{"compound": "ordered Hg₀.₅Cd₀.₅O", "space_group": "R3̄m, rhombohedral", "system": "nickel-on-cadmium substitution", "method": "r2SCAN with HSE06 band edges", "transition level above valence band (+2/+1) [eV]": 0.41, "transition level below conduction band (+2/+1) [eV]": 1.50, "transition level above valence band (+1/0) [eV]": 0.93, "transition level below conduction band (+1/0) [eV]": 0.98}
{"compound": "Bi3 La1 Mg3", "space_group": "R3̄, rhombohedral", "system": "magnesium-on-lanthanum antisite", "method": "r2SCAN+rVV10 with HSE06 band edges", "transition level above valence band (0/-1) [eV]": 0.01, "transition level below conduction band (0/-1) [eV]": 1.03}
{"compound": "Al4 Ge1 O8", "space_group": "C2/m, monoclinic", "system": "gallium-on-germanium substitution", "method": "DFT-HSE06", "remark": "further charges may be stable", "transition level above valence band (0/-1) [eV]": 0.97, "transition level below conduction band (0/-1) [eV]": 4.98}
{"compound": "CaZnSi₂O₆ clinopyroxene", "system": "cobalt-on-zinc substitution", "method": "DFT-HSE06", "remark": "further charges may be stable", "transition level above valence band (+1/0) [eV]": 1.32, "transition level below conduction band (+1/0) [eV]": 4.86, "transition level above valence band (0/-1) [eV]": 5.77, "transition level below conduction band (0/-1) [eV]": 0.40}
{"compound": "Al1 B1 Ba1 F2 O3", "space_group": "P6̄2c, hexagonal", "system": "silicon-on-boron substitution", "method": "r2SCAN with HSE06 band edges", "remark": "further charges may be stable", "transition level above valence band (+1/-1) [eV]": 6.12, "transition level below conduction band (+1/-1) [eV]": 2.18}
{"compound": "Cu1 S7 Sn1 Tb3", "space_group": "P6₃, hexagonal", "system": "hydrogen in an interstitial position", "method": "DFT-HSE06", "remark": "4f levels left out", "transition level above valence band (+1/-1) [eV]": 1.90, "transition level below conduction band (+1/-1) [eV]": 0.66}
{"compound": "ordered Mg₀.₅Hg₀.₂₅Cd₀.₂₅Se", "space_group": "I4̄2m, tetragonal", "system": "lithium-on-magnesium substitution", "method": "r2SCAN+rVV10 with HSE06 band edges", "transition level above valence band (0/-1) [eV]": 0.38, "transition level below conduction band (0/-1) [eV]": 1.60}
{"compound": "forsterite (Mg₂SiO₄)", "space_group": "Pnma, orthorhombic", "system": "aluminum-on-silicon substitution", "method": "r2SCAN with HSE06 band edges", "remark": "further charges may be stable", "transition level above valence band (0/-1) [eV]": 2.09, "transition level below conduction band (0/-1) [eV]": 4.61}
{"compound": "K3 O3 S1 V1", "space_group": "P2₁/m, monoclinic", "system": "silicon-on-vanadium substitution", "method": "r2SCAN with HSE06 band edges", "transition level above valence band (0/-1) [eV]": 1.10, "transition level below conduction band (0/-1) [eV]": 3.24}
{"compound": "diamond cubic Si", "space_group": "Fd-3m", "system": "Bi on Si's site next to interstitial H", "method": "DFT-r2SCAN", "remark": "at or just beyond a band edge in HSE06", "transition level above valence band (+2/0) [eV]": -0.27}
{"compound": "Bi1 Ga1 O6 Te1", "space_group": "P312, trigonal", "system": "oxygen vacancy", "method": "r2SCAN with HSE06 band edges", "remark": "further charges may be stable", "transition level above valence band (+2/0) [eV]": 1.22, "transition level below conduction band (+2/0) [eV]": 2.37}
{"compound": "N1 O3 P1 Sr2", "space_group": "Pnma, orthorhombic", "system": "carbon-on-nitrogen substitution", "method": "r2SCAN with HSE06 band edges", "transition level above valence band (+1/0) [eV]": 1.46, "transition level below conduction band (+1/0) [eV]": 3.79, "transition level above valence band (0/-1) [eV]": 2.28, "transition level below conduction band (0/-1) [eV]": 2.97}
{"compound": "Ba1 O9 Rb1 Sc1 Si3", "space_group": "P2₁/c, monoclinic", "system": "fluorine-on-oxygen substitution, 4e site (0.1, 0.71, 0.0)", "method": "r2SCAN with HSE06 band edges", "transition level above valence band (+1/-1) [eV]": 5.13, "transition level below conduction band (+1/-1) [eV]": 1.38}
{"compound": "Ge1 I6 K2 O18", "space_group": "R3̄, rhombohedral", "system": "aluminum-on-germanium substitution", "method": "r2SCAN with HSE06 band edges", "transition level above valence band (0/-1) [eV]": 0.86, "transition level below conduction band (0/-1) [eV]": 3.66}
{"compound": "β-Si₃N₄", "system": "complex of a silicon-on-nitrogen antisite and a silicon-on-nitrogen antisite", "method": "DFT-r2SCAN", "remark": "Si_N–Si_N(-4) may not be converged; some electrons of Si_N–Si_N(-4) may be the host's own", "transition level above valence band (-2/-4) [eV]": 4.87}
{"compound": "BaCa5Te6", "space_group": "C2/m", "system": "Te vacancy, site 8j at 0.24 0.33 0.74", "method": "r2SCAN+rVV10 with HSE06 band edges", "remark": "further charges may be stable", "transition level above valence band (+2/+1) [eV]": 1.19, "transition level below conduction band (+2/+1) [eV]": 1.07, "transition level above valence band (+1/0) [eV]": 2.02, "transition level below conduction band (+1/0) [eV]": 0.24}
{"compound": "I1 O1 Tm1", "space_group": "P4/nmm, tetragonal", "system": "nitrogen-on-oxygen substitution", "method": "r2SCAN+rVV10 with HSE06 band edges", "remark": "further charges may be stable; 4f levels left out", "transition level above valence band (0/-1) [eV]": 0.82, "transition level below conduction band (0/-1) [eV]": 3.45}
{"compound": "Br6 Na3 Sm1", "space_group": "R3̄, rhombohedral", "system": "sodium interstitial", "method": "r2SCAN+rVV10 with HSE06 band edges", "remark": "further charges may be stable; 4f levels left out", "transition level above valence band (+1/0) [eV]": 4.45, "transition level below conduction band (+1/0) [eV]": 1.14}
{"compound": "AlN", "space_group": "Fm-3m", "system": "Al on N's site", "method": "DFT-HSE06", "remark": "further charges may be stable", "transition level above valence band (+4/+3) [eV]": 2.40, "transition level below conduction band (+4/+3) [eV]": 3.66, "transition level above valence band (+3/+2) [eV]": 2.80, "transition level below conduction band (+3/+2) [eV]": 3.26, "transition level above valence band (+2/+1) [eV]": 2.94, "transition level below conduction band (+2/+1) [eV]": 3.12}
{"compound": "orthorhombic perovskite BaZrS₃", "system": "aluminum-on-zirconium substitution", "method": "DFT-HSE06", "remark": "further charges may be stable", "transition level above valence band (+3/-1) [eV]": 0.87, "transition level below conduction band (+3/-1) [eV]": 0.94}
{"compound": "HfO2", "space_group": "Pca21", "system": "Sc on Hf's site next to Sr on Hf's site", "method": "PBE0", "transition level above valence band (0/-1) [eV]": 1.20, "transition level above valence band (-1/-3) [eV]": 2.01}
{"compound": "Ba1 Te1", "space_group": "P6₃/mmc, hexagonal", "system": "fluorine-on-tellurium substitution", "method": "r2SCAN+rVV10 with HSE06 band edges", "transition level above valence band (+1/0) [eV]": 1.95, "transition level below conduction band (+1/0) [eV]": 0.06}
{"compound": "CuAu-I ordered InGaAs2", "space_group": "P-4m2", "system": "interstitial H", "method": "DFT-HSE06", "transition level above valence band (+1/0) [eV]": 0.70, "transition level below conduction band (+1/0) [eV]": 0.00}
{"compound": "2H-MoS2", "space_group": "P63/mmc", "system": "S on Mo's site", "method": "DFT-HSE06", "remark": "The perfect crystal gains by a distortion that a defect or a carrier set off in another calculation, so it is probably unstable at 0 K, and these numbers are for the undistorted form", "transition level above valence band (0/-1) [eV]": 0.81, "transition level below conduction band (0/-1) [eV]": 0.54}